Computed values

Crystal; Symmetry; System; Theory; Theoretical band gap [eV]
Mg2O7SrTi2; Cm, monoclinic; -; hybrid DFT (HSE06); 3.82
AlB4Mn2Ta; Pmmm, orthorhombic; -; rSCAN; 0.00
Ag7AuGa2Sb; Cm, monoclinic; -; WC; 0.00
KP3Zn4; R-3m, rhombohedral; -; HSE12; 1.35
Al6MoNb; P4/mmm, tetragonal; -4.5% [001] uniaxial strain; hybrid DFT (HSE06); 0.00
Rb2InBiBr6; Fm-3m; on the lattice of Rb2InBiI6; GW (G0W0 from r2SCAN); 3.31
InSb2Al2P5; C2221; -; hybrid DFT (HSE06); 0.00
C10H8I2F2N2Pt; P-1, triclinic; pressure: 0.5 GPa; HSE06+D3(BJ); 2.96
Cu4Hg2SiGeS4Se4; P1; -2.4% biaxial strain in the (010) plane; DFT (r2SCAN); 0.29
C12H4I4Se2S4; P-1; at 2 GPa; ωB97X; 3.59
O4Ru; C2/c, monoclinic; -; evGW0@PBEsol; 5.20
Ti2V4MoWGe4; Cm; on the lattice of Ti2V4MoWSi4; hybrid DFT (HSE06); 0.00